1. Mo/o-Hf0.5Zr0.5O2/Mo stack in short circuit ((001)-oriented Pca2_1 film, (110)-oriented metal), 8-cation-layer monodomain film, cation-ordered, sharp interfaces, bcc Mo electrodes strained to the film lattice, 1/2 excess H per terminal cation at the top interface, P referenced to cubic fluorite and directed away from the top electrode: RPBE on r2SCAN+rVV10 geometries (remark: not checked against measurements) top-interface n-type SBH change from its stoichiometric value -0.06 eV
2. a shorted capacitor of wurtzite Al0.67Sc0.33N (0001) between Al(111) electrodes, 8 cation planes thick, ordered alloy with zigzag chains of the rarer cation, fcc Al strained to fit the film, abrupt single-domain model, with 2/3 N added for each outermost cation at its top interface, polarized toward the top interface: r2SCAN+rVV10 (remark: not checked against measurements; an electrode reconstructed; an electrode reconstructed in the reference capacitor) top-interface n-type SBH change from its stoichiometric value -0.16 eV
3. W/o-Hf0.5Zr0.5O2/W stack in short circuit ((001)-oriented Pca2_1 film, (110)-oriented metal), monodomain layer 8 cation planes thick, ordered cation sublattice, abrupt junctions, bcc W strained to be commensurate with the layer, P measured from cubic fluorite, N-rich upper interface (1/2 extra per outermost cation), polarized toward it: r2SCAN+rVV10 (remark: not checked against measurements) top-interface n-type SBH change from its stoichiometric value -0.06 eV
4. Ru/o-Hf0.5Zr0.5O2/Ru stack in short circuit ((111)-oriented Pca2_1 film, (0001)-oriented metal), single-domain ordered-alloy slab with 6 cation planes, hexagonal close-packed ruthenium strained to match it, abrupt contacts, P = 0 for cubic fluorite, oxygen excess of 1/4 per outermost cation at the top contact, P directed toward it: r2SCAN+rVV10 (remark: not checked against measurements) top-interface n-type SBH change from its stoichiometric value -0.06 eV